Computed values

ordered Hf₀.₅Zr₀.₅NiAl (Amm2), -2% biaxial strain in the (001) plane / PBEsol / density of states within about 0.4 eV of the Fermi level: 0.510 states/eV per atom / energy relative to the unstrained cell: 10.89 meV/atom / mean in-plane stress, positive in tension: -5.808 GPa
Co9Al2Ge (P-3m1) / PBEsol / density of states within about 0.4 eV of the Fermi level: 1.478 states/eV per atom / spin polarisation near the Fermi level: -64.16 % / largest spin moment on one atom: 1.216 μB
HfZr₂NbO₈ (Pmm2), -0.8% uniaxial strain along [001] / PBEsol (remark: doubtful) / density of states within about 0.4 eV of the Fermi level: 0.256 states/eV per atom
Pb₅Ge₂Si₅ (Pmm2), on the lattice of Sn5Ge2Si5 / PBEsol / density of states within about 0.4 eV of the Fermi level: 0.167 states/eV per atom
La₃FeAl₂O₉ (P4/mmm), +0.8% biaxial strain in the (001) plane / PBEsol / density of states within about 0.4 eV of the Fermi level: 0.196 states/eV per atom / spin polarisation near the Fermi level: -62.73 % / energy relative to the unstrained cell: 1.646 meV/atom / mean in-plane stress, positive in tension: 3.163 GPa
WMo₂ReS₈ (P3m1), +1% biaxial strain in the (0001) plane / PBE / density of states within about 0.4 eV of the Fermi level: 0.259 states/eV per atom / spin polarisation near the Fermi level: 17.74 % / largest spin moment on one atom: 0.383 μB
W₂NbCN₂ (Cm), Cm order with 67% unlike pairs / PBEsol / density of states within about 0.4 eV of the Fermi level: 0.379 states/eV per atom
TaRu₁₁ (R32) / PBE / density of states within about 0.4 eV of the Fermi level: 0.953 states/eV per atom